Zn2CdSSe2 (P1); LAK (remark: doubtful: it includes the strain energy of another functional's geometry); mixing enthalpy with respect to R3 Cd3SSe2 and R3 Zn3SSe2: 11.05 meV/atom